Task: estimate the r2SCAN ΔSCF on r2SCAN+rVV10 geometries result for a surface Ru atom (bonded to O and 9 Ru, and to P of the adsorbate; 1.0 Å below the adsorbate-free surface's top heavy atom; one of 2 alike) beside reacted PH3 (split into PH2 (on Ru) and H (on Ru)) on (0001) face of ruthenium with 25% of its hcp hollows filled by oxygen in a 2×2 superstructure (surface coverage 0.99 nm⁻²) (remark: its lab check passed, but had no case like this; other products may be lower).
Answer: core-level Ru 3d5/2 binding energy (from the Fermi level, calibrated to one measured line) 280.06 eV, core-level Ru 3d5/2 binding-energy shift (relative to the substrate's own line) 0.06 eV, initial-state part of the Ru 3d5/2 shift (relative to the substrate's own line) 0.07 eV and final-state (screening) part of the Ru 3d5/2 shift (relative to the substrate's own line) -0.01 eV